DFT results

[r2SCAN+rVV10] Cd2ZnAs2 [I41/acd]: atomic volume = 24 Å³ per atom
[r²SCAN] Cu3GeTaNb2O11 [C2/c]: atomic volume = 11 Å³ per atom